Calculated properties

Te substituting for S (site 2 of 2) in CdHgS2 (Pmc21) (1 in 16) was studied in MS-PBEl (remark: doubtful: it includes the strain energy of another functional's geometry), where its energy of substitution equals 0.20 eV.
Within DFT (r2SCAN), iridium incorporated on the germanium sublattice (Ir_Ge) in α-quartz GeO2 (substitution level 1/9) is found to have an energy of substitution of 6.02 eV.